Calculated properties

Compound  Case  Method  Remark  Result
the aqueous cleavage of the Si-Si bond of SiH3-SiH3 (a cluster model of silicon) by acid hydrolysis with H3O⁺  3 further explicit waters, etchant at 1 mol/L, direct path with no adduct  r2SCAN-D4/SMD//B3LYP-D4  this method missed its lab check; probably too high, as the hydronium must stay beside the bond  Gibbs energy of activation at 25 °C taken as the largest increase from the reactants or any preceding minimum 160.6 kJ mol⁻¹; log10 of the Eyring rate constant per bond (s⁻¹) at 25 °C and 1 M etchant -15.3
the reaction Rh(CH3C(O)CHC(CH2)O)(CO)2* → Rh(CO)2* + CH3C(O)CHC(CH2)O* on Rh(211)  -  r2SCAN+rVV10//rev-vdW-DF2  this method puts whole depositions too far uphill; the slab's lower magnetic state isn't used  surface reaction energy ΔE, each adsorbate in its own cell -0.25 eV
a-SiO$_2$ (4.1 OH/nm²)  inhibitor layer of 1,2,4-triazole (bound by triazole + OH* → C2H2N3* + H2O), supercell area 1.45 nm², surface density 0.7 molecules per nm²  r2SCAN+rVV10  one patch of a glass that a learned potential made; the slab has a lower form; this layer may not form  vdW surface coverage fraction 0.13; largest pinhole diameter 11.6 Å; mean z$_{top}$ of the molecules above the surface 2.5 Å
amorphous InGaZnO4 of low density (4.75 g/cm³)  O atom (bonded to 1 Ga and 2 Zn; 3.95 Å from the defect) at an O vacancy (charge +2; the missing O was bonded to 1 In and 2 Ga; nearest metals In at 2.0 Å, Ga at 2.7 Å, Ga at 3.0 Å, Ga at 3.2 Å and Ga at 3.7 Å)  HSE06 on r2SCAN geometries  such values missed their lab check; a learned potential made the glass; includes a lasting rearrangement of the glass  ¹⁷O quadrupolar coupling constant C_Q 4.18 MHz